Simulation summary

Be substituting for Al in WAl12 (Im-3) (8.33% Be) was studied in LDA, where its electronic DOS in a window of about ±0.4 eV centered on the Fermi energy equals 0.414 states/eV per atom.